With optB88-vdW//rev-vdW-DF2, we obtain for the balanced reaction 5 Mo(CO)₆ + 9 SiH₂Cl₂ → Mo₅Si₃ + 6 SiHCl₃ + 30 CO + 6 H₂ (solid Mo₅Si₃, all other species gaseous) (remark: this method missed its lab check, putting depositions too far uphill) an electronic energy of reaction of 22.15 eV, a ΔrG at 200 °C, pi = 1 bar for every gas of 2.14 eV, a ΔrG at 300 °C, pi = 1 bar for every gas of -1.63 eV and a ΔrG at 400 °C, pi = 1 bar for every gas of -5.37 eV.

Calculations on the intermediate formed during Al–N scission of the AlN model cluster AlCl₂(H₂O)-NH₂ by aqueous HCl (3 further explicit waters, etchant at 1 mol/L, its parts already together, a path on which the metal first binds the new group; at this point: with the bond whole and a new group other than water on the metal) with ωB97M-V/SMD//B3LYP-D4 yield an Al–N(leaving group) Wiberg bond index of 0.37, an IAO partial charge of the central Al of 1.10 e and an IAO charge on the leaving N of -0.80 e.

With HSE06 on r²SCAN geometries, we obtain for AlAs (F-43m) at 6.25% Sn occupancy of the Al site (1.4×10²¹ Sn atoms per cm³) (periodic array of neutral dopants, at the undoped r2SCAN lattice, no spin-orbit coupling) (remark: this method missed its lab check) a rigid-band conductivity effective mass of the pure host at the same free-electron density of 0.427 mₑ and an unscreened intraband plasma energy ħω_p of the dopant-free host with the Fermi level rigidly shifted to the same electron density of 2.10 eV.

Calculations on a Sc substitutional on As (Sc(As)) in alpha-As₂Te₃ (on the 4i site with 6 Te neighbours at a mean 2.87 Å) with r²SCAN+rVV10 (remark: this charge state isn't settled) yield a nearest-neighbour distance dNN of Sc (neighbour: Te), charge 0 of 2.84 Å and a displacement of Sc from the lattice site in charge state 0 of 0.11 Å.

With a mean-field microkinetic model on r²SCAN+rVV10//rev-vdW-DF2 (worse than guessing on published processes), we obtain for thermal ALD of TiSi2 on Si/Ti-terminated C54-TiSi2(131) (axes a < b < c) from Ti(CH3)2Cp2, then SiHCl3, then H2 (doses: 10 Pa for 2 s then 100 Pa for 10 s then 100 Pa for 10 s, with 5 s purges) (remark: this model missed its lab check; the model has no sink for the precursor's carbon, so any that stays limits growth; some by-products' volatility is assumed; no growth of TiSi2, with solid SiC favoured; that may be false, as this functional puts deposition too far uphill) a net Si growth per cycle at 300 °C of 0.021 atoms/nm² and a net Ti growth per cycle at 300 °C of 0.010 atoms/nm².

With r²SCAN+rVV10, we obtain for the band of the rock of CH3 bonded to C (mixed with the rock of CH2 bonded to two C; rock of CH2 bonded to C and Si; one mode per cell) at the reacting site after the step Si-H* + Si(nPr)(OMe)3 → Si-Si(nPr)(OMe)2* + MeOH on H-saturated Si(100)-2×1 (two H per dimer, one on each Si) (1.2 nm² cell) (remark: the product may have lower forms) a portion of the band attributable to the stated motion of 24 %.

With HSE06 on r²SCAN geometries, we obtain for an O atom (bonded to 3 Ga and 1 Zn; 3.68 Å from the defect) at interstitial H (charge +1; as a hydroxyl; nearest metals Ga at 2.5 Å, Ga at 2.6 Å, Ga at 2.6 Å, Ga at 3.1 Å and Ga at 3.2 Å) in amorphous mixed oxide of indium, gallium and zinc in the atomic proportions 1:4:1 (remark: such values missed their lab check; a learned potential made the glass) a ¹⁷O NMR quadrupolar coupling parameter C_Q of 3.74 MHz.

With RPBE, we obtain for self-diffusion in pure bulk tungsten (remark: the same calculation in r2SCAN missed its lab check) a migration barrier of the W vacancy of 1.69 eV.

With r²SCAN, we obtain for a Ga-on-P antisite defect (Ga(P)) in zinc-blende GaP (net spin 3 μB at charge +1 and 2 μB at charge 0) (remark: the spin is unsure; a lower electronic state was found; from an extrapolated curve; such barriers missed their lab check, and real ones can be far lower) a classical electron capture barrier at charge +1 from the configuration coordinate diagram of 1.35 eV.

Calculations on CH₃CH(CH₃)OH* dissociation to CH₃CH(CH₃)O* + H* on CH₃/Ru(0001) with 5.9 CH₃ species/nm² (1.02 nm² cell) with harmonic transition-state theory on rev-vdW-DF2 (remark: this method missed its lab check on clean surfaces' barriers; any barrier to entering the layer is left out; may be too fast, as any rise to the separated fragments isn't counted) yield a log10 γ (reaction probability per gas-phase collision with the surface, no blocking by the layer, 300 °C) of -2.4.

With r²SCAN+rVV10, we obtain for one Re atom on suspended single-layer 1H-MoSe₂ with one O substituting for Se on the upper side (remark: this method missed its lab check) an E_ads at the most favorable site, referenced to the isolated atom, positive for binding of 3.44 eV, a transition-state energy for penetration relative to the free atom of -1.67 eV, an energy at the most stable site relative to bulk Re of 4.51 eV, an energy of the penetration transition state referenced to bulk Re of 6.29 eV, an energy at the most stable site relative to an adatom on the pristine sheet of -2.13 eV and an energy of the penetration transition state referenced to the adatom on the pristine sheet of -0.35 eV.

With HSE, we obtain for S on C's site next to a vacancy of C in 4H-SiC [P63mc] (4H polytype, charge +1, spin 1/2, on the hexagonal site of C and the quasi-cubic site of C, about Cs symmetry, nucleus: Si with 4 C at 1.87 to 1.90 Å, 3.07 Å from the atom with the most spin, mean of 2 alike) (remark: rough, as it's sensitive to the k-mesh; the isotropic part lacks core polarization) an isotropic hyperfine constant a(²⁹Si) of -5.70 MHz and a silicon-29 dipolar hyperfine coupling constant (A∥ − A_iso)/2 of -2.49 MHz.

With collision theory for hard spheres 5 Å across, we obtain for IrCl₃ + SiF₂ → Ir(SiClF₂)Cl₂ (insertion, gas phase) (remark: not checked against measurements; no saddle was found, and the real rate may be far lower; may be far slower at low pressure) a log10 of an upper limit on the rate constant (cm³ molecule⁻¹ s⁻¹) at 100 °C in the high-pressure limit of -9.5, a log10 of an upper limit on the rate constant (cm³ molecule⁻¹ s⁻¹) at 200 °C in the high-pressure limit of -9.5, a log10 of an upper limit on the rate constant (cm³ molecule⁻¹ s⁻¹) at 300 °C in the high-pressure limit of -9.4 and a log10 of an upper limit on the rate constant (cm³ molecule⁻¹ s⁻¹) at 400 °C in the high-pressure limit of -9.4.

With PBE0-D3(BJ)/SMD//B3LYP-D4, we obtain for the aqueous oxidation of the Si-H bond of Si(SiH3)3-H (a cluster model of silicon) by HO2⁻ (1 further explicit water, etchant at 1 mol/L, multistep oxidation) (remark: this method missed its lab check; with so few waters the barrier may be far off) a largest free energy barrier at 25 °C measured from the reactants or any preceding minimum of 68.4 kJ mol⁻¹ and a log10 of the Eyring rate constant per bond (s⁻¹) at 25 °C and 1 M etchant of 0.8.

With r²SCAN on HSE06 geometries, we obtain for a Mg substitutional on Ge (Mg(Ge)) in quartz-type GeO₂ (charge -1, spin 1/2, about C2 symmetry, nucleus: Ge with 4 O at 1.74 to 1.75 Å, 3.74 Å from the atom with the most spin, mean of 2 alike) (remark: the isotropic part lacks core polarization) an isotropic component of the germanium-73 hyperfine tensor of 0.70 MHz and a uniaxial part (A∥ − A_iso)/2 of the Ge-73 hyperfine tensor of -0.04 MHz.

Calculations on an As–O defect pair (As(Ga)–O(As)) in zinc-blende AsGa [F4̄3m] (charge -1, atom: As with 3 As at 2.50 to 3.03 Å, 1 Ga at 2.67 Å and 1 O at 2.75 Å, part of the defect) with r²SCAN yield a net Bader charge on As in the ground state of 0.09 e and a change in As Bader charge relative to the perfect crystal of 0.76 e.

Calculations on a Ga–Zn defect pair (Ga(Al)–Zn(Al)) in corundum (Al₂O₃) (charge +1, spin 1, about C1 symmetry, nucleus: Ga with 6 O at 1.88 to 2.08 Å, part of the defect, 4.92 Å from the atom with the most spin) with r²SCAN on HSE06 geometries (remark: HSE06, which gave the structure, may spread the hole too far) yield a ⁶⁹Ga quadrupolar coupling constant CQ of 13.2 MHz and a spin density integrated over the atom's Voronoi cell of -0.001 electrons.

With r²SCAN, we obtain for an O atom (bonded to 1 Ga and 2 Zn; 3.18 Å from the defect) at an O vacancy holding one H (charge +1; as H on metal; the missing O was bonded to 4 Zn; nearest metals Zn at 1.9 Å, Zn at 2.0 Å, Zn at 2.0 Å, Zn at 2.4 Å and Zn at 3.1 Å) in a-GaZnO (Ga:Zn = 1:5) (remark: such values missed their lab check; a learned potential made the glass) a ¹⁷O NMR quadrupolar coupling parameter C_Q of 4.68 MHz and an asymmetry ηQ of the quadrupole coupling tensor of 0.24.

Calculations on a surface Cl atom (bonded to H and Hf; donating an H bond to Cl; 0.9 Å above the adsorbate-free surface's top heavy atom) beside reacted HF (split into F (on Hf) and H (on Cl)) on chlorinated monoclinic HfO2(-111), with 2.3 terminal Cl and 6.9 bridging Cl per nm² (coverage 0.76 per nm²) with HSE06 ΔSCF on r²SCAN+rVV10 geometries (remark: its lab check passed, but had no case like this; other products may be lower) yield a Cl 2p3/2 core-level binding energy (CLBE, from the surface's pre-adsorption vacuum level, aligned to one measured peak) of 205.74 eV.

Calculations on Ga on N's site in TiN [Fm-3m] with r²SCAN (remark: not checked against measurements) yield a heat of solution of gallium (references: bulk Ga, N₂) of 7.65 eV.

With r²SCAN+rVV10, we obtain for the reaction Ge-S + HCl → Ge-Cl + H-S of one molecule with one Ge-S bond in amorphous GeS2 (at one 2.21 Å bond picked as typical, with the attacked Ge bonded to 4 S, and the leaving S to 2 Ge at an angle of 98° to the bond, with the molecule beside it, before it reacts) (remark: a learned potential made the glass) a Bader atomic charge Q of the attacked germanium centre of 1.35 e, a Bader charge of the leaving sulfur of -0.69 e, a Bader effective charge of the Cl atom originating from the molecule of -0.39 e and a Bader charge on the transferred H atom of 0.33 e.

With ωB97M-V//ωB97X-D3(BJ), we obtain for the reaction of PtCl₂(CO)₂ with SiHCl₃ to form Pt(SiCl₃)Cl(CO)₂ and HCl in the gas phase (remark: not checked against measurements) a 298 K reaction enthalpy of -39.3 kJ mol⁻¹, a Gibbs free energy change for the reaction at 100 °C and 1 bar of -30.3 kJ mol⁻¹, a Gibbs free energy change for the reaction at 200 °C and 1 bar of -27.0 kJ mol⁻¹, a Gibbs free energy change for the reaction at 300 °C and 1 bar of -23.7 kJ mol⁻¹ and a Gibbs free energy change for the reaction at 400 °C and 1 bar of -20.3 kJ mol⁻¹.

With r²SCAN, we obtain for an Al substitutional on Y (Al(Y)) in C-type O₃Y₂ (charge +2, C2 symmetry, local vibrational mode: the highest of 2, mainly a stretch of O-Al) (remark: its lab check passed, but had no case like this; may lie within the host's longitudinal optical band) a Δω_harm (¹⁶O → ¹⁸O at an O site 1.82 Å from the defect Al) of -18.2 cm⁻¹.

With r²SCAN, we obtain for Se migration by the vacancy mechanism in C [Fd-3m] (path: the lowest for long-range travel, on C's site, paired with a vacancy of C, charge 0) (remark: depends on the cell's size) a diffusion barrier of 8.78 eV.